Compound; Case; Method; av. Ce–F bond distance [Å]; Average Ce–OH₂ bond length [Å]; Hydrogen-bond number NHB (donor: solute, acceptor: outer waters); Total number of HBs accepted from the outer solvating waters
CeF₅(H₂O)²⁻ ion in water solution; spin-1/2 octahedral complex; B3LYP-D4/C-PCM with 12 explicit outer waters; 2.329; 2.695; 2; 10
[CeF₄(H₂O)₄]⁻(aq); dodecahedral, doublet; B3LYP-D4/C-PCM with 12 explicit outer waters; 2.352; 2.742; 8; 11